crystal & system & functional & remark & result \\
\hline
substitutional nitrogen (N_O) near the interface in an amorphous HfO2-on-InGa3Zn2O8 stack, both layers amorphous & 0.6 Å into the amorphous InGa3Zn2O8 from interface 1, at a site bonded to 1 Ga + 1 Hf + 1 Zn & r2SCAN meta-GGA & one site in one model; a metastable level in HSE06; the glass itself may hold the carrier; includes a wider rearrangement of the stack; not converged with the cell's size; an unsure charge correction; the same calculation in HSE06 missed its lab check & defect level (+5/+4) above EV of a-InGa3Zn2O8 0.88 eV \\
near-interfacial In_i defect in an a-Al2O3/a-InGa3Zn2O8 stack & 2.8 Å into the amorphous InGa3Zn2O8 from interface 1, bonded to 6 O at charge +3, bonded to 1 Ga + 3 O at charge +1 & HISS & one site in one model; the glass itself may hold the carrier; includes a wider rearrangement of the stack; not converged with the cell's size; the same calculation in HSE06 missed its lab check & defect level (+3/+1) above EV of a-InGa3Zn2O8 3.43 eV \\